Computed values

r2SCAN meta-GGA run on MnP-type PtGe (Pnma), (110) surface, 9.4 Å film finished: work function = 4.77 eV